At the GGA-PBEsol level, monoclinic ordered Ca2Sn0.5Ge0.5S3 [C2/m] shows an atomic volume of 22.3 A^3/atom. According to r²SCAN, orthorhombic Hf2N2Se [Immm] has an atomic volume of 17.3 A^3/atom.